Crystal & Space group & Case & Theory & Computed E_gap [eV] \\
\hline
ScAuO2 & R-3m & - & mTASK & 2.66 \\
Zn4NiSc & P-6m2 & - & LDA & 0.00 \\
GaAl5 & P-6m2 & - & PBEsol & 0.00 \\
Be2SSe & P-4m2 & at 3 GPa & HSE06 & 3.31 \\